Simulation summary

H2O2(ads) on clean Rh(111), 1.01 intact molecules per nm² / rev-vdW-DF2 (remark: at best metastable, as a reacted form is lower in r2SCAN+rVV10) / shortest bond from adsorbate O to surface Rh: 2.20 Å